DFT results

trigonal Ta2Nb3V2N7 (P3m1, No. 156) by HSE03 => theoretical highest occupied to lowest unoccupied eigenvalue gap 0.000 eV
cubic PtSbAs (P213, No. 198), neutral Sb on the As site (Sb_As), 48-atom cell, chemical potentials of the pure elements by DFT-HSE06 (remark: doubtful: it includes the strain energy of another functional's geometry) => defect formation enthalpy ΔH_f 0.15 eV
tetragonal Ca5Ag(101) (P4/mmm, No. 123), 11.0 Å slab by DFT-r2SCAN => avg. NN distance r_NN 3.342 Å, separation of the film's two opposite outermost atomic planes 10.02 Å, min. internuclear distance 2.971 Å
cubic MnRh2Ga(110) (Fm-3m, No. 225), 6.3 Å slab by DFT-r2SCAN => work function 4.55 eV
orthorhombic Rb2PdO2 (Cmc21, No. 36) by DFT-HSE06 => theoretical direct band gap 3.074 eV
cubic Sr2TiCrO6 (Fm-3m, No. 225), N substitutional on O (N_O), site fraction 1/24 by DFT-PBEsol => density of states N(E) averaged over approximately E_F ± 0.4 eV 0.251 states/eV per atom, electron spin polarization in an energy window around E_F 96.72 %, total spin moment m_s of the cell 7 μB, highest spin moment of any atom 1.672 μB
triclinic ordered InP0.5Sb0.5 (P-1, No. 2), neutral P monovacancy (V_P) (5-fold site), simulation box of 36 atoms by DFT-HSE06 => density of states N(E) averaged over approximately E_F ± 0.4 eV 0.263 states/eV per atom
tetragonal BaSc2Pt2 (I4/mmm, No. 139), Mg substitutional on Sc (Mg_Sc), site fraction 1/10 by DFT-HSE06 => density of states N(E) averaged over approximately E_F ± 0.4 eV 0.562 states/eV per atom